Simulation summary

hybrid DFT (HSE06) predicts that Ag on Sr's site in cubic SrTiO3 (space group Pm-3m) has a distance from the Ag atom to its nearest neighbour, O (charge +3) of 2.02 Å, a displacement of the Ag atom from the lattice site (charge +3) of 0.65 Å, a distance from the Ag atom to its nearest neighbour, O (charge -1) of 2.70 Å and a displacement of the Ag atom from the lattice site (charge -1) of 0.01 Å.